DFT results

Ni₆In₂C in Fm3̄m / DFT (r2SCAN) / reflectance (450 nm) 37 % / reflectance (550 nm) 48 % / reflectance (633 nm) 51 % / reflectance (650 nm) 53 %
LuIrSn in P-62m / DFT (r2SCAN) / reflectance (450 nm) 49 % / reflectance (550 nm) 40 % / reflectance (633 nm) 35 % / reflectance (650 nm) 36 %
MoB₃ in R3̄m / DFT (r2SCAN) / reflectance (450 nm) 52 % / reflectance (550 nm) 44 % / reflectance (633 nm) 43 % / reflectance (650 nm) 43 %
Y₃NiIr₂Al₃ in P6̄2m / DFT (r2SCAN) / reflectance (450 nm) 56 % / reflectance (550 nm) 55 % / reflectance (633 nm) 61 % / reflectance (650 nm) 61 %